Calculated properties

With DD-r2SCAN, we obtain for As_Zr in m-ZrO2 (spin-polarized, total moment 0 μB at charge state +1 and 1 μB at charge state 0) (remark: one charge is never the lowest (negative U); such values missed their lab check) a vertical luminescence energy for conduction-band electron capture, initial defect charge +1 of 0.60 eV and an E_abs for electron photoemission to the conduction band from q = 0 (vertical) of 4.97 eV.
Calculations on a nearest-neighbor S_C–N_i pair in 4H-SiC (C(h) site, total magnetization 1 μ_B (q = 0) and 0 μ_B (q = -1), metastable structure at q = 0) with HISS (remark: one charge is never the lowest (negative U); such values missed their lab check) yield a vertical luminescence energy for conduction-band electron capture, initial defect charge 0 of 1.18 eV, an E_abs for electron photoemission to the conduction band from q = -1 (vertical) of 2.62 eV, a vertical luminescence energy for valence-band hole capture, initial defect charge -1 of 1.06 eV and an optical ionization energy (vertical) for hole detrapping from charge 0 of 2.50 eV.
Calculations on C on O's site next to a vacancy of O in monoclinic HfO2 (space group P21/c) (on the O site with 4 Hf neighbours at a mean 2.20 Å and the O site with 3 Hf neighbours at a mean 2.08 Å, net spin 0 μB at charge +2 and 1 μB at charge +1, in a metastable form at charge +2) with r2SCAN meta-GGA (remark: one charge is never the lowest (negative U); a lower electronic state was found; such energies were too low in their lab check) yield a vertical luminescence energy for conduction-band electron capture, initial defect charge +2 of 0.42 eV.
With HISS, we obtain for Mg on Al's site next to a vacancy of Al in wurtzite AlN (space group P63mc) (net spin 2 μB at charge +2 and 1 μB at charge +1, in a metastable form at charge +1) (remark: the same atoms are lower as another defect; one charge is never the lowest (negative U); such values missed their lab check) a vertical luminescence energy for conduction-band electron capture, initial defect charge +2 of 4.37 eV and an optical ionization energy (vertical) for hole detrapping from charge +2 of 2.25 eV.
Calculations on C_O in hexagonal La2O3 (μ_tot(q = +4) = 0 μB, μ_tot(q = +3) = 1 μB, q = +3 in a metastable atomic configuration) with HISS (remark: it has rearranged away from the named sites; one charge is never the lowest (negative U); such values missed their lab check) yield a vertical luminescence energy for conduction-band electron capture, initial defect charge +4 of 0.72 eV and an E_abs for electron photoemission to the conduction band from q = +3 (vertical) of 3.70 eV.
Calculations on a nearest-neighbor Pt_Si–C_i pair in Si (μ_tot(q = 0) = 0 μB, μ_tot(q = -1) = 1 μB, q = 0 in a metastable atomic configuration) with HISS (remark: the same atoms are lower as another defect; a lower electronic state was found; such values missed their lab check) yield a vertical luminescence energy for conduction-band electron capture, initial defect charge 0 of 0.45 eV, an E_abs for electron photoemission to the conduction band from q = -1 (vertical) of 1.34 eV, a vertical luminescence energy for valence-band hole capture, initial defect charge -1 of 0.08 eV and an optical ionization energy (vertical) for hole detrapping from charge 0 of 0.97 eV.
With HSE06 hybrid DFT, we obtain for interstitial Fe in alpha-Al2O3 (space group R-3c) (net spin 1 μB at charge +3 and 0 μB at charge +2) (remark: the spin is unsure; such energies were too low in their lab check) a vertical luminescence energy for conduction-band electron capture, initial defect charge +3 of 5.00 eV, an E_abs for electron photoemission to the conduction band from q = +2 (vertical) of 7.31 eV, a vertical luminescence energy for valence-band hole capture, initial defect charge +2 of 0.80 eV and an optical ionization energy (vertical) for hole detrapping from charge +3 of 3.11 eV.
With HISS, we obtain for Cr_Si in sinoite (Si2N2O) (spin-polarized, total moment 3 μB at charge state -1 and 4 μB at charge state -2) (remark: such values missed their lab check) a vertical luminescence energy for conduction-band electron capture, initial defect charge -1 of 0.95 eV, an E_abs for electron photoemission to the conduction band from q = -2 (vertical) of 3.07 eV, a vertical luminescence energy for valence-band hole capture, initial defect charge -2 of 4.36 eV and an optical ionization energy (vertical) for hole detrapping from charge -1 of 6.48 eV.